DFT results

At the B2GP-PLYP-D3(BJ)//ωB97X-D3(BJ) level, gaseous Ti(NEt2) (name: (diethylamido)titanium) (remark: not checked against measurements; a ground state's spin is unsure; an electronic state is unsure) shows a first adiabatic ionization energy (cation relaxes to a rearranged structure) of 5.49 eV, a vertical EA of 0.42 eV and an adiabatic electron affinity (EA_a) of 0.66 eV.